Simulation summary

Crystal & System & Method & Remark & Isotropic HFCC of ⁶⁷Zn [MHz] & Smallest-magnitude ⁶⁷Zn A-tensor principal component [MHz] & Principal ⁶⁷Zn HFCC (middle in magnitude) [MHz] & ⁶⁷Zn hyperfine tensor eigenvalue of greatest magnitude [MHz] \\
\hline
melt-quenched amorphous InGaZnO$_4$ (quench rate 270 K/ps) & Zn atom (neighbours O at 1.88, 2.02, 2.04 and 2.13 Å; H at 1.70 Å; nearest metal Zn at 2.71 Å; 1.7 Å from the defect) at interstitial H (charge 0; as H on metal; nearest metals Zn at 1.7 Å, Zn at 1.7 Å, Zn at 2.6 Å, Zn at 2.7 Å and Zn at 3.0 Å) & HSE06 on r2SCAN geometries & a learned potential made the glass; the isotropic part lacks core polarization; this form is never the stable one in HSE06 & -28.3 & -15.0 & -27.2 & -42.6 \\
amorphous Ga-Zn-O with Ga:Zn = 1:2 & Zn atom (neighbours O at 1.90, 1.95, 2.11 and 2.36 Å; H at 1.62 Å; nearest metal Zn at 2.83 Å; 1.62 Å from the defect) at interstitial H (charge 0; as H on metal; nearest metals Zn at 1.6 Å, Zn at 1.7 Å, Ga at 2.6 Å, Zn at 2.7 Å and Zn at 2.9 Å) & r2SCAN & a learned potential made the glass; the structure isn't a minimum in HSE06; the isotropic part lacks core polarization; this form is never the stable one in HSE06 & 27.6 & 15.7 & 27.7 & 39.4 \\
amorphous Ga-Zn oxide (Ga:Zn = 1:1) & Zn atom (neighbours O at 1.88, 1.96 and 2.08 Å; nearest metal Ga at 2.58 Å; 2.09 Å from the defect) at an O vacancy (charge +1; the missing O was bonded to 2 Ga and 1 Zn; nearest metals Ga at 1.5 Å, Ga at 2.0 Å, Zn at 2.1 Å, Ga at 3.3 Å and Ga at 3.4 Å) & HSE06 on r2SCAN geometries & not checked against measurements; a learned potential made the glass; the isotropic part lacks core polarization; this form is never the stable one in HSE06 & 222 & 207 & 211 & 248 \\
amorphous oxide with a metal composition of In:Ga:Zn = 1:3:6 & Zn atom (neighbours O at 1.91, 1.96, 1.98 and 2.01 Å; nearest metal Zn at 2.86 Å; 3.26 Å from the defect) at interstitial H (charge 0; as H on metal; nearest metals Ga at 1.8 Å, Ga at 2.5 Å, Zn at 2.7 Å, Zn at 3.1 Å and Zn at 3.3 Å) & HSE06 on r2SCAN geometries & a learned potential made the glass; the isotropic part lacks core polarization; this form is never the stable one in HSE06 & -6.4 & -5.7 & -6.4 & -7.1 \\
amorphous oxide with a metal composition of In:Ga:Zn = 1:1:2 & Zn atom (neighbours O at 1.93, 1.94 and 2.23 Å; nearest metal Zn at 2.61 Å; 1.74 Å from the defect) with the most spin in its sphere at an O vacancy (charge +1; the missing O was bonded to 1 In, 1 Ga and 2 Zn; nearest metals Zn at 1.7 Å, Zn at 2.0 Å, In at 2.3 Å, Ga at 2.9 Å and Ga at 3.7 Å) & LAK on r2SCAN geometries & not checked against measurements; a learned potential made the glass; the isotropic part lacks core polarization; this form is never the stable one in HSE06 & 362 & 349 & 353 & 385 \\
amorphous Ga-Zn oxide (Ga:Zn = 1:5) & Zn atom (neighbours O at 1.90, 2.01, 2.02 and 2.13 Å; nearest metal Zn at 2.85 Å; 3.02 Å from the defect) at an O vacancy (charge +1; the missing O was bonded to 2 Ga and 1 Zn; nearest metals Ga at 1.6 Å, Zn at 2.0 Å, Ga at 2.9 Å, Zn at 3.0 Å and Ga at 3.4 Å) & HSE06 on r2SCAN geometries & not checked against measurements; a learned potential made the glass; the isotropic part lacks core polarization; this form is never the stable one in HSE06 & -7.0 & -6.1 & -7.3 & -7.6 \\